Calculated properties

Crystal & Space group & Case & Theory & Remark & Result \\
\hline
Al2O3 & R-3c & corundum-type structure, in shear on (11-20) along [1-100], other stresses relaxed & RPBE & - & true shear stress τ at γ = 15.7% 15.7 GPa \\
the gas-phase dissociation PCl2(NCO) → PCl2 + NCO & - & - & B2GP-PLYP-D3(BJ)//ωB97X-D3(BJ) & not checked against measurements & BDE(0 K) 3.64 eV \\
wurtzite Ga0.75Sc0.25N with Y on 8.33% of the cation sites & - & stress-free, one quasi-random Ga32Sc12Y4N48 cell, single domain & r2SCAN+rVV10 & not checked against measurements & elastic stiffness constant C11 270 GPa; elastic stiffness constant C12 143 GPa; elastic stiffness constant C13 120 GPa; elastic stiffness constant C33 225 GPa; elastic stiffness constant C44 74 GPa \\
elementary step Ru(CH₃)Cl(CO)₃* + * → RuCl(CO)₃* + CH₃* on Al-terminated RuAl(100) & - & - & optB88-vdW//rev-vdW-DF2 & the same calculation in rev-vdW-DF2 missed its lab check; no saddle, as the path falls straight to the products & forward barrier on the proposed reaction coordinate, measured from the adsorbed reactant 0.29 eV \\